Simulation summary

Task: estimate the HSE12s result for a (100) slab of YMoO3 [Pnma] (11.8 Å slab) (remark: not the ground state).
Answer: highest spin magnetic moment among all atomic sites 1.945 μ_B

Task: estimate the HSE06 result for TaNb3Ni16Al4 [P-43m].
Answer: calculated bandgap 0.00 eV

Task: estimate the PBEsol result for TiMnIrGe [F-43m].
Answer: polycrystalline longitudinal elastic wave velocity vl 5.768 km s⁻¹, polycrystalline transverse sound velocity 3.042 km s⁻¹ and Debye temperature ΘD from the average sound velocity 429.6 K

Q: What does HSE06 give for a (101) slab of MgZr3Co2 [P4/mmm] (11.8 Å slab)?
A: The N(E) within ~0.2 eV of EF is 0.479 states/eV per atom, the spin polarization around the Fermi energy is 25.94 % and the highest spin magnetic moment among all atomic sites is 1.683 μ_B.

Q: What does PBEsol give for Cd4Zn2Se3STe2 [Cm]?
A: The average distance from S to its 4 nearest neighbors is 2.494 Å and the average distance from Se to its 4 nearest neighbors is 2.612 Å.

Task: estimate the r2SCAN+rVV10 result for a 2D sheet of MoTlOCl4 [C2] (1 monolayer).
Answer: enthalpy of formation -1.37 eV/atom

Q: What does r2SCAN give for Sr3CaPd4Ag4 [Pmm2]?
A: The cell volume per atom is 21.4 Å³ per atom.

Task: estimate the PBEsol+DMFT result for a neutral Se-on-W antisite (site 2 of 2) in W2CrS4Se2 [P3m1] (36-atom cell).
Answer: highest long-lived on-site d-electron moment in the paramagnetic (PM) phase 0.105 μ_B and largest unscreened (instantaneous) d-shell local moment 2.055 μ_B

Task: estimate the r2SCAN+rVV10 result for a nickel substitutional on molybdenum (NiMo) (site 1 of 2) in β′-molybdenum trioxide (1/8 substitution).
Answer: net spin magnetisation per cell 2 μ_B and highest spin magnetic moment among all atomic sites 0.853 μ_B

Task: estimate the HISS result for a (100) slab of Zr2N2O [I4/mmm] (10.0 Å slab).
Answer: calculated bandgap 3.75 eV

Task: estimate the r2SCAN result for Fe3Co2Pt3Ni4 [Pm].
Answer: N(E) within ~0.4 eV of EF 0.558 states/eV per atom, spin polarization around the Fermi energy -43.40 % and highest spin magnetic moment among all atomic sites 3.198 μ_B

Task: estimate the HSE06 result for Ir2BiO6 [P-31m] (remark: not the ground state).
Answer: cell volume per atom 12.9 Å³ per atom

Task: estimate the HSE06 result for a (100) slab of Ca2Pd2Cu [Immm] (8.5 Å slab).
Answer: calculated bandgap 0.00 eV

Task: estimate the HSE06 result for a 2D sheet of OsTlOCl4.
Answer: N(E) within ~0.4 eV of EF 0.352 states/eV per atom

Q: What does HISS give for a (100) slab of Cu2InAlTe4 [I-42m] (12.2 Å slab)?
A: The electron affinity (EA) is 3.59 eV.

Task: estimate the LAK result for a selenium substitutional on phosphorus (SeP) in SrMgPd5P2 [P4/mmm] (1/8 substitution) (remark: doubtful: it includes the strain energy of another functional's geometry).
Answer: substitution energy 0.32 eV

Task: estimate the r2SCAN result for BiSbAsP [P1].
Answer: cell volume per atom 26.6 Å³ per atom

Task: estimate the r2SCAN result for an indium substitutional on magnesium (InMg) in MgZnGaAl2 [I4mm] (1/5 substitution).
Answer: lattice parameter a 4.011 Å, c lattice constant 11.31 Å, doped-site bond distance d_avg, averaged over the 16 nearest neighbours 3.285 Å and atomic volume change ΔΩ/Ω0 1.207 %

Q: What does optB88-vdW give for Ga substituting for Si (site 2 of 5) in Sn2Si5C6Ge [Cm] (6.67% Ga)?
A: The N(E) within ~0.4 eV of EF is 0.077 states/eV per atom.

Q: What does r2SCAN+rVV10 give for an antimony substitutional on manganese (SbMn) in Li2MnSnSe4 [I-4] (1/4 substitution) (remark: doubtful: the moment doesn't fit the electron count, so bands are partly filled on this k-mesh)?
A: The net spin magnetisation per cell is 4.357 μ_B and the highest spin magnetic moment among all atomic sites is 4.426 μ_B.

Task: estimate the HSE06 result for a tin substitutional on antimony (SnSb) in BaSrSbI [R3m] (1/7 substitution).
Answer: calculated widest band gap in the vicinity of the Fermi level 0.723 eV, calculated energy gap between occupied and unoccupied states 0.723 eV, net spin magnetisation per cell 1 μ_B and highest spin magnetic moment among all atomic sites 0.288 μ_B

Q: What does EAM (force field) give for TiAu4 [I4/m]?
A: The cell volume per atom is 17.4 Å³ per atom.

Task: estimate the MACE-MPA-0 (machine-learned potential) result for SrRhO4 [C2/c].
Answer: K0 64 GPa

Q: What does r2SCAN+SOC give for a neutral hydrogen interstitial (H_i) in MgAu6Ag [P-6m2] (24-site supercell)?
A: The N(E) within ~0.4 eV of EF is 0.292 states/eV per atom.

Q: What does HSE06+D3(BJ) give for Zr2TaSe5Te [Cm]?
A: The calculated bandgap is 0.00 eV.

Task: estimate the HSEsol result for Ni3Pt5Si4 [I-42m].
Answer: N(E) within ~0.4 eV of EF 0.253 states/eV per atom and enthalpy of mixing ΔH_mix from the I4/mmm end members Pt2Si and Ni2Si -22.59 meV atom⁻¹

Task: estimate the r2SCAN result for Mg3Au [P63cm].
Answer: enthalpy of formation -0.43 eV/atom

Task: estimate the r2SCAN result for a neutral Mo vacancy (site 3 of 3) in Mo7Ag [P4/mmm] (32-atom cell, Mo-rich).
Answer: formation energy 2.95 eV

Task: estimate the HISS result for a (001) slab of In2Al [C2/c] (6.7 Å slab).
Answer: N(E) within ~0.2 eV of EF 0.330 states/eV per atom

Task: estimate the mBEEF result for a neutral Pd vacancy (next to 10 Pd and 3 Si) in Pd5Si [Cmcm] (36-atom cell).
Answer: N(E) within ~0.4 eV of EF 0.668 states/eV per atom

Q: What does HSE06 give for a (100) slab of SrSnS2 [Pmn21] (10.4 Å slab)?
A: The calculated min. direct gap is 1.220 eV.

Task: estimate the HSE06 result for a (11-20) slab of NiAgCu2In2 [P3m1] (6.6 Å slab) (remark: doubtful: the cell's symmetry or starting geometry may have kept it from a lower structure).
Answer: work function 4.27 eV